Computed values

crystal, symmetry, method, remark, result
TaWS2Se2, "P3m1, No. 156", r²SCAN+D3(BJ), -, ρ_calc 8.137 g cm⁻³; average nearest-neighbor distance 2.488 Å; unit-cell parameter a 3.308 Å; c-axis length 25.28 Å; mean bond length between the Ta site and its 6 nearest neighbours 2.537 Å
CaAl2SnO6, "R32, No. 155", vdW-DF-cx, doubtful, hole effective mass (harmonic mean over directions) 1.922 m_e